Computed values

According to WC, monoclinic Al1 Ga1 O6 Sc2 in Cm, monoclinic has a calculated smallest direct gap of 3.792 eV.
According to HSE06, orthorhombic Br3 Cl3 Cs2 Cu2 in Fmm2, orthorhombic has a calculated smallest direct gap of 0.266 eV.
According to rev-vdW-DF2, tetragonal Al1 Li1 O2 in P4mm, tetragonal (lattice parameters set to LiGaO$_{2}$ values) has a calculated smallest direct gap of 1.309 eV.
At the HSE03 level, orthorhombic Ge3 Na1 P3 in Pmc2$_{1}$, orthorhombic ((001) biaxial strain, ε = -2%) shows a calculated smallest direct gap of 2.085 eV.
At the r²SCAN0 level, wurtzite AlN in P63mc shows a calculated smallest direct gap of 6.562 eV. As measured, it has a band gap of 6.1 eV (wurtzite, 0 K).
According to PBEsol, 19H-SiC has a calculated smallest direct gap of 2.980 eV. Measurements on SiC (3C, F-43m) find a smallest direct gap of 6.0 eV (298 K).
According to HSE06@PBE, Cd4SSeTe2 in Pm (at 0.5 GPa) has a calculated smallest direct gap of 1.039 eV.
At the PBEsol level, Cs2LiBiCl6 in Fm-3m shows a calculated smallest direct gap of 3.912 eV.
According to PBE+D3(BJ), monoclinic Mo1 Se4 Te4 W3 in Cm, monoclinic has a calculated smallest direct gap of 0.849 eV.
At the HSE06@PBE level, GeC4Si3 in P3m1 (at 20 GPa) shows a calculated smallest direct gap of 3.702 eV.
At the HSE06 level, cubic CsSnBr3 in Pm-3m shows a calculated smallest direct gap of 1.105 eV.
According to GW (G0W0 from PBEsol), SnSi7 in Pmm2 (remark: doubtful: the step to a band edge, which was taken from another method's bands, may not hold here) has a calculated smallest direct gap of 0.789 eV.